According to DFT (r2SCAN), ZrTi2V (P4/mmm, No. 123) has a PDOS(EF) of zirconium 4d orbitals per eV per atom of Zr of 0.97, a PDOS(EF) of titanium 3d orbitals per eV per atom of Ti of 1.08 and a PDOS(EF) of vanadium 3d orbitals per eV per atom of V of 0.44.

According to DFT (r2SCAN), CoGaGe (P4/nmm, No. 129) has a PDOS(EF) of cobalt 3d orbitals per eV per atom of Co of 0.46, a PDOS(EF) of gallium 4s orbitals per eV per atom of Ga of 0.022, a PDOS(EF) of gallium 4p orbitals per eV per atom of Ga of 0.16, a PDOS(EF) of germanium 4s orbitals per eV per atom of Ge of 0.026 and a PDOS(EF) of germanium 4p orbitals per eV per atom of Ge of 0.20.

According to DFT (r2SCAN), LaSc2Pd3 (P4/mmm, No. 123) has a PDOS(EF) of lanthanum 5d orbitals per eV per atom of La of 1.34, a PDOS(EF) of lanthanum 4f orbitals per eV per atom of La of 0.15, a PDOS(EF) of scandium 3d orbitals per eV per atom of Sc of 0.79 and a PDOS(EF) of palladium 4d orbitals per eV per atom of Pd of 0.17.

At the DFT (r2SCAN) level, YSc2Ni2 (P4/mbm) shows a PDOS(EF) of yttrium 4d orbitals per eV per atom of Y of 1.18, a PDOS(EF) of scandium 3d orbitals per eV per atom of Sc of 0.89 and a PDOS(EF) of nickel 3d orbitals per eV per atom of Ni of 0.36.

According to DFT (r2SCAN), Ti3FeB7 (Cmcm, No. 63) has a PDOS(EF) of titanium 3d orbitals per eV per atom of Ti of 0.62, a PDOS(EF) of iron 3d orbitals per eV per atom of Fe of 1.17 and a PDOS(EF) of boron 2p orbitals per eV per atom of B of 0.079.

According to DFT (r2SCAN), Ni2PdZn3 (P4/mmm, No. 123) has a PDOS(EF) of nickel 3d orbitals per eV per atom of Ni of 0.44, a PDOS(EF) of palladium 4d orbitals per eV per atom of Pd of 0.11 and a PDOS(EF) of zinc 3d orbitals per eV per atom of Zn of 0.008.

At the r²SCAN+rVV10 level, Ag2Te (P4212) shows a PDOS(EF) of silver 4d orbitals per eV per atom of Ag of 0.004, a PDOS(EF) of tellurium 5s orbitals per eV per atom of Te of 0.00 and a PDOS(EF) of tellurium 5p orbitals per eV per atom of Te of 0.018.

At the DFT (r2SCAN) level, PtCrO4 (I4_1md, No. 109) shows a PDOS(EF) of platinum 5d orbitals per eV per atom of Pt of 0.27, a PDOS(EF) of chromium 3d orbitals per eV per atom of Cr of 0.61 and a PDOS(EF) of oxygen 2p orbitals per eV per atom of O of 0.23.

According to DFT (r2SCAN), VPtGa (P2_1/m, No. 11) has a PDOS(EF) of vanadium 3d orbitals per eV per atom of V of 0.72, a PDOS(EF) of platinum 5d orbitals per eV per atom of Pt of 0.25, a PDOS(EF) of gallium 4s orbitals per eV per atom of Ga of 0.026 and a PDOS(EF) of gallium 4p orbitals per eV per atom of Ga of 0.24.

According to DFT (r2SCAN), SrGa7 (C2/m, No. 12) has a PDOS(EF) of strontium 4d orbitals per eV per atom of Sr of 0.19, a PDOS(EF) of gallium 4s orbitals per eV per atom of Ga of 0.053 and a PDOS(EF) of gallium 4p orbitals per eV per atom of Ga of 0.16.

According to DFT (r2SCAN), LaNi2Ga (R-3m, No. 166) has a PDOS(EF) of lanthanum 5d orbitals per eV per atom of La of 0.63, a PDOS(EF) of lanthanum 4f orbitals per eV per atom of La of 0.094, a PDOS(EF) of nickel 3d orbitals per eV per atom of Ni of 0.50, a PDOS(EF) of gallium 4s orbitals per eV per atom of Ga of 0.024 and a PDOS(EF) of gallium 4p orbitals per eV per atom of Ga of 0.63.

According to DFT (r2SCAN), ZrNi4Ru (F-43m, No. 216) has a PDOS(EF) of zirconium 4d orbitals per eV per atom of Zr of 0.67, a PDOS(EF) of nickel 3d orbitals per eV per atom of Ni of 1.04 and a PDOS(EF) of ruthenium 4d orbitals per eV per atom of Ru of 2.34.

At the DFT (r2SCAN) level, Y4Mo2Al3C3 (C2/c, No. 15) shows a PDOS(EF) of yttrium 4d orbitals per eV per atom of Y of 0.50, a PDOS(EF) of molybdenum 4d orbitals per eV per atom of Mo of 0.89, a PDOS(EF) of aluminum 3p orbitals per eV per atom of Al of 0.27 and a PDOS(EF) of carbon 2p orbitals per eV per atom of C of 0.18.

At the DFT (r2SCAN) level, GdPd3 (Pm-3m, No. 221) shows a PDOS(EF) of gadolinium 5d orbitals per eV per atom of Gd of 0.34, a PDOS(EF) of gadolinium 4f orbitals per eV per atom of Gd of 0.014 and a PDOS(EF) of palladium 4d orbitals per eV per atom of Pd of 0.087.

According to DFT (r2SCAN), Ca4Cu3Ag (Pmm2, No. 25) has a PDOS(EF) of calcium 3d orbitals per eV per atom of Ca of 0.50, a PDOS(EF) of copper 3d orbitals per eV per atom of Cu of 0.055 and a PDOS(EF) of silver 4d orbitals per eV per atom of Ag of 0.031.

At the DFT (r2SCAN) level, MgIrPdIn (F-43m, No. 216) shows a PDOS(EF) of iridium 5d orbitals per eV per atom of Ir of 0.55, a PDOS(EF) of palladium 4d orbitals per eV per atom of Pd of 0.32, a PDOS(EF) of indium 5s orbitals per eV per atom of In of 0.048 and a PDOS(EF) of indium 5p orbitals per eV per atom of In of 0.32.

According to DFT (r2SCAN), Y4Ir2Ga (R-3m, No. 166) has a PDOS(EF) of yttrium 4d orbitals per eV per atom of Y of 0.49, a PDOS(EF) of iridium 5d orbitals per eV per atom of Ir of 0.23, a PDOS(EF) of gallium 4s orbitals per eV per atom of Ga of 0.064 and a PDOS(EF) of gallium 4p orbitals per eV per atom of Ga of 0.57.

At the DFT (r2SCAN) level, FeNi9Ge2 (P4/mmm) shows a PDOS(EF) of iron 3d orbitals per eV per atom of Fe of 0.081, a PDOS(EF) of nickel 3d orbitals per eV per atom of Ni of 0.52, a PDOS(EF) of germanium 4s orbitals per eV per atom of Ge of 0.021 and a PDOS(EF) of germanium 4p orbitals per eV per atom of Ge of 0.12.

At the r²SCAN+rVV10 level, MnIrSb6 (C2/m, No. 12) shows a PDOS(EF) of manganese 3d orbitals per eV per atom of Mn of 0.82, a PDOS(EF) of iridium 5d orbitals per eV per atom of Ir of 0.21, a PDOS(EF) of antimony 5s orbitals per eV per atom of Sb of 0.042 and a PDOS(EF) of antimony 5p orbitals per eV per atom of Sb of 0.20.

According to DFT (r2SCAN), YZrGe4 (Amm2) has a PDOS(EF) of yttrium 4d orbitals per eV per atom of Y of 0.39, a PDOS(EF) of zirconium 4d orbitals per eV per atom of Zr of 0.38, a PDOS(EF) of germanium 4s orbitals per eV per atom of Ge of 0.014 and a PDOS(EF) of germanium 4p orbitals per eV per atom of Ge of 0.18.

According to DFT (r2SCAN), Pd8PtSb2 (Immm, No. 71) has a PDOS(EF) of palladium 4d orbitals per eV per atom of Pd of 0.37, a PDOS(EF) of platinum 5d orbitals per eV per atom of Pt of 1.10, a PDOS(EF) of antimony 5s orbitals per eV per atom of Sb of 0.12 and a PDOS(EF) of antimony 5p orbitals per eV per atom of Sb of 0.36.

According to DFT (r2SCAN), ordered Hf0.5Zr1.5Zn (P4/mmm, No. 123) has a PDOS(EF) of hafnium 5d orbitals per eV per atom of Hf of 0.62, a PDOS(EF) of zirconium 4d orbitals per eV per atom of Zr of 1.05 and a PDOS(EF) of zinc 3d orbitals per eV per atom of Zn of 0.011.

According to DFT (r2SCAN), Y4CSe3 (I4/mmm, No. 139) has a PDOS(EF) of yttrium 4d orbitals per eV per atom of Y of 0.59, a PDOS(EF) of carbon 2p orbitals per eV per atom of C of 0.096 and a PDOS(EF) of selenium 4p orbitals per eV per atom of Se of 0.051.

According to DFT (r2SCAN), AgAu2Al2 (P4/mbm) has a PDOS(EF) of silver 4d orbitals per eV per atom of Ag of 0.049, a PDOS(EF) of gold 5d orbitals per eV per atom of Au of 0.070 and a PDOS(EF) of aluminum 3p orbitals per eV per atom of Al of 0.20.